Simulation summary

formula & symmetry & system & theory & surface formation energy [J/m^2] \\
\hline
Ga4P2AsSb & R3m & (11-20) surface, 4.1 Å film & MACE-MPA-0 (machine-learned potential) & 0.48 \\
AlFe & Pm-3m & (110) surface, 8.0 Å film & PET-OMat-S (machine-learned potential) & 1.84 \\